Calculated properties

Calculations on BiLaOSe₂ [P4/nmm] with GGA-PBEsol yield a formation energy of -1.77 eV per atom. With GLLB-SC, we obtain for the (001) surface of rock-salt CaS [Fm-3m] (11.3 Å film) a calculated smallest direct gap of 4.797 eV. Experiment gives bulk CaS (NaCl structure, Fm-3m) a smallest direct gap of 5.34 eV (2 K, at X). With LDA, we obtain for a (111) slab of Fe₃Pt (about 11 Å thick, with manganese in place of the outermost iron) a magnetic moment of 1.94 μB per atom. Calculations on the (11-20) surface of KYF4 [R-3m] (8.1 Å film) with PBE0 yield an ionization energy of 9.56 eV. Calculations on the (010) surface of TiPdSi2 [P21/m] (7.0 Å film) with GGA-PBEsol yield a mean distance to the nearest neighbour of 2.414 Å, a distance between the film's outermost nuclei of 5.650 Å and a shortest distance between two atoms of 2.314 Å. With vdW-DF, we obtain for AlInN₄ScY [Pm] a hole mass (harmonic mean over directions) of 0.484 m_e. With GGA-PBEsol, we obtain for the (100) surface of Ga3As2P [I-4m2] (8.0 Å film) an electron affinity of 4.10 eV. With PET-OMat-S (machine-learned potential), we obtain for a S₂ScTl(112̄0) slab [P6₃/mmc] (slab thickness = 7.5 Å) a surface energy of 0.45 J/m².